Computed values

rhombohedral Mo2ZnC [R-3m, no. 166] | HSE | near-Fermi-level density of states (DOS, window half-width ≈ 0.2 eV) 0.506 states/eV per atom | average v_F 5.188 10⁵ m/s
monoclinic ordered Sn0.5Ge0.5 [C2/m, no. 12], biaxially strained by -1.6% in the (001) plane | GGA-PBEsol | near-Fermi-level density of states (DOS, window half-width ≈ 0.2 eV) 0.035 states/eV per atom | elastic strain energy 4.744 meV per atom | average of the two in-plane principal stresses (tension taken as positive) -1.624 GPa